Simulation summary

| crystal | case | method | remark | result |
|---|---|---|---|---|
| α-cristobalite SiO2(101) at a surface fluorine coverage of 4.9 nm⁻² | N atom (in C2H6N; bonded to 2 C, and to Si of the surface) of reacted Zr(NMe2)4 (split into C6H18FN3Zr (with F from the slab, on O and Si) and C2H6N (on Si)), coverage = 0.61/nm2 | PBEsol ΔSCF on r2SCAN+rVV10 geometries | its lab check passed, but had no case like this; other products may be lower | N 1s core ionization energy (relative to the vacuum level of the surface with no adsorbate, calibrated using one experimental peak) 405.22 eV |
| amorphous Al2O3 surface with OH at an areal density of 7.2 nm⁻² | N atom (bonded to C and W) of intact adsorbed W(NtBu)2(NMe2)2, coverage = 0.45/nm2 | PBEsol ΔSCF on r2SCAN+rVV10 geometries | its lab check passed, but had no case like this; one small patch, and a learned potential made the glass; the surface is metastable, as it has a lower form; at best metastable, as a reacted form is lower | N 1s core ionization energy (relative to the vacuum level of the surface with no adsorbate, calibrated using one experimental peak) 402.93 eV |
| aminated m-HfO2(001) (3.8 μ-NH2 nm⁻², 3.8 μ-OH nm⁻²) | surface N atom (bonded to 2 H and Hf, and to N of the adsorbate; 1.1 Å above the adsorbate-free surface's top heavy atom) beside reacted NF3 (split into F2N (on N) and F (on Hf)), coverage = 0.95/nm2 | r2SCAN ΔSCF on r2SCAN+rVV10 geometries | its lab check passed, but had no case like this; the surface is metastable, as it has a lower form; other products may be lower | N 1s core ionization energy (relative to the vacuum level of the surface with no adsorbate, calibrated using one experimental peak) 406.17 eV |
| ZrO2(001) (monoclinic, hydroxylated, bridging OH at 7.5 nm⁻²) | N atom (in C9H24N3Zr; bonded to 2 C and Zr, and to Zr of the surface) of the adsorbed product of the step O-H* + Zr(NEtMe)4 → O-Zr(NEtMe)3* + HNEtMe, coverage = 0.93/nm2 | HSE06 ΔSCF on r2SCAN+rVV10 geometries | its lab check passed, but had no case like this; the product may have lower forms | N 1s core ionization energy (relative to the vacuum level of the surface with no adsorbate, calibrated using one experimental peak) 402.67 eV |
| clean (0001) surface of β-Si3N4 | surface N atom (bonded to 3 Si; 0.4 Å below the adsorbate-free surface's top heavy atom; one of 2 alike) beside reacted NF3 (split into N (on N) and 3 × F (on Si)), coverage = 0.67/nm2 | HSE06 ΔSCF on r2SCAN+rVV10 geometries | its lab check passed, but had no case like this; the surface is metastable, as it has a lower form; other products may be lower | N 1s core ionization energy (relative to the vacuum level of the surface with no adsorbate, calibrated using one experimental peak) 402.52 eV; XPS chemical shift of N 1s from the substrate component -0.13 eV |
| adsorbate-free Pt(111) | N atom (bonded to 2 C and Si, and to Pt of the surface) of intact adsorbed SiMe3(NMe2), coverage = 0.94/nm2 | PBEsol ΔSCF on r2SCAN+rVV10 geometries | its lab check passed, but had no case like this | N 1s binding energy (referenced to the Fermi level, calibrated to one measured line) 399.01 eV |
| AlN(10-10), with one NH2 on each top Al and one H on each top N | N atom (in C2H8AlN2; bonded to 2 H and N; accepting an H bond from N) of the adsorbed product of the step N-AlEt2* + N2H4 → N-AlEt(NHNH2)* + C2H6 (earlier: AlEt3 monomer binds at N-H and loses Et as C2H6), coverage 1.08 per nm² | r2SCAN ΔSCF on r2SCAN+rVV10 geometries | its lab check passed, but had no case like this; the product may have lower forms | N 1s core ionization energy (relative to the vacuum level of the surface with no adsorbate, calibrated using one experimental peak) 404.06 eV; XPS chemical shift of N 1s from the substrate component 3.20 eV; N 1s XPS shift due to initial-state effects, measured from the substrate's own peak 1.60 eV; final-state relaxation term in BE(N 1s) − BE(substrate N 1s) 1.60 eV |
| adsorbate-free Mo(110) | N atom (bonded to H, and to 3 Mo of the surface) of intact adsorbed NH, coverage = 0.89/nm2 | PBEsol ΔSCF on r2SCAN+rVV10 geometries | - | N 1s binding energy (referenced to the Fermi level, calibrated to one measured line) 397.48 eV |
| clean (010) surface of β-Ga2O3 | N atom (in C4H12N2Si; bonded to 2 C and Si, and to Ga of the surface) of reacted SiH(NMe2)3 (split into C4H12N2Si (on Ga and O), H (on Ga) and C2H6N (on Ga)), coverage = 0.73/nm2 | HSE06 ΔSCF on r2SCAN+rVV10 geometries | its lab check passed, but had no case like this; the surface is metastable, as it has a lower form; other products may be lower | N 1s core ionization energy (relative to the vacuum level of the surface with no adsorbate, calibrated using one experimental peak) 405.67 eV |
| clean Ge(100)-p(2×2) surface with asymmetric dimers | N atom (in C2H6N; bonded to 2 C, and to Ge of the surface) of the adsorbed product of the step Zr(NMe2)4 → Zr(NMe2)3* + NMe2*, coverage = 0.78/nm2 | PBEsol ΔSCF on r2SCAN+rVV10 geometries | its lab check passed, but had no case like this; the product may have lower forms | N 1s core ionization energy (relative to the vacuum level of the surface with no adsorbate, calibrated using one experimental peak) 402.72 eV |
| Si0.5Ge0.5(100)-(2×1):H with one H per dimer atom | N atom (in C6H18N3Sn; bonded to 2 C and Sn; one of 3 alike) of the adsorbed product of the step Si-H* + Sn(NMe2)4 → Si-Sn(NMe2)3* + HNMe2, coverage = 0.82/nm2 | HSE06 ΔSCF on r2SCAN+rVV10 geometries | its lab check passed, but had no case like this; one random arrangement of the alloy; the product may have lower forms | N 1s core ionization energy (relative to the vacuum level of the surface with no adsorbate, calibrated using one experimental peak) 402.05 eV |
| hydroxylated anatase TiO2(001) slab with 4.7 terminally bound OH per nm² of surface | N atom (bonded to N and C) of intact adsorbed benzotriazole, coverage = 0.78/nm2 | PBEsol ΔSCF on r2SCAN+rVV10 geometries | its lab check passed, but had no case like this; the real surface's full reconstruction is left out | N 1s core ionization energy (relative to the vacuum level of the surface with no adsorbate, calibrated using one experimental peak) 405.31 eV |